First-principles data

With ωB97M-V/SMD//B3LYP-D4, we obtain for the aqueous cleavage of the Ga-P bond of Ga(OH)2(H2O)-PH2 (a cluster model of GaP) by H3PO4 (3 further explicit waters, etchant at 1 mol/L, a path on which the metal first binds the new group) (remark: this method missed its lab check; includes the metal's uptake of water; the metal may hold too few waters) a ΔG of TS2 vs. separated reactants (H transfer, 25 °C) of 29.9 kJ/mol.
With ωB97M-V/SMD//B3LYP-D4, we obtain for the water-induced splitting of the Si–N linkage of Si(NH2)3-NH2 (a molecular model of silicon nitride) in aqueous media (1 further explicit water, in pure water, associative path) (remark: this method missed its lab check; in ωB97M-V/SMD it lies below a neighboring minimum, so is no barrier from that side) a relative free energy of TS2 at 25 °C (Si-N cleavage, separated reactants taken as zero) of -0.2 kJ/mol.
Calculations on the aqueous cleavage of the Zr-O bond of Zr(OH)3-OZr(OH)3 (a cluster model of ZrO2) by H3PO4 (3 further explicit waters, etchant at 1 mol/L, a path on which the metal first binds the new group) with LC-ωPBE-D3(BJ)/SMD//B3LYP-D4 (remark: this method missed its lab check; includes the metal's uptake of water; the metal may hold too few waters; forms with a further bridge, which can be much lower, were left out) yield a ΔG of TS2 vs. separated reactants (H transfer, 25 °C) of -112.2 kJ/mol and a relative Gibbs energy of TS3 (Zr-O scission, 25 °C, separated reactants = 0) of -84.6 kJ/mol.
Calculations on Si–N bond cleavage by aqueous OH⁻ in the silicon nitride cluster model Si(NH2)3-NH2 (1 further explicit water, etchant at 1 mol/L, associative path) with PBE0-D3(BJ)/SMD//B3LYP-D4 (remark: this method missed its lab check; in ωB97M-V/SMD it lies below a neighboring minimum, so is no barrier from that side; with so few waters the separated reactants lie too high, so the etchant seems too reactive) yield a ΔG of TS2 vs. separated reactants (H transfer, 25 °C) of 32.6 kJ/mol.